First-principles data

| Compound | Case | Functional | Remark | Ta 4f7/2 BE shift from the substrate signal [eV] |
|---|---|---|---|---|
| structurally distorted (100)-oriented cubic TaN with a bare surface | surface Ta atom (bonded to 5 N and H, and to C of the adsorbate; 0.7 Å below the adsorbate-free surface's top heavy atom; one of 2 alike) beside intact adsorbed GaMe3, adsorption density 0.65 nm⁻² | RPBE ΔSCF on r²SCAN+rVV10 geometries | its lab check passed, but had no case like this; the thin slab distorts; the surface is metastable, as it has a lower form; the slab is probably too thin, so it may be 0.4 eV off | -0.09 |